When the band of the skeletal bend at Zr bonded to three N and two O (mixed with the torsion of CH3 bonded to N; skeletal bend at N bonded to two C and Zr; one mode per cell) at the reacting site after the step Hf-O-H* + Zr(NMe2)4 → Hf-O-Zr(NMe2)3* + HNMe2 (earlier: HfCl4 binds at O-H and loses Cl as HCl, then H2O replaces the grafted group's Cl with OH, releasing HCl (three times)) on α-cristobalite SiO2(101) with 4.9 single silanols per nm² (1.6 nm² cell) is calculated with r2SCAN+rVV10 (remark: the product may have lower forms; less sure, as it couples to atoms that were held), the portion of the band attributable to the stated motion is 27 %.